Computed values

- Si₂N₂O, slab cut parallel to the (110) plane, film thickness ~9 Å: HSE06@PBE ionization potential 7.69 eV
- Mo₂WTa₂ (C2/m): PET-OMAD-S (machine-learned potential) heat of formation -0.08 eV per atom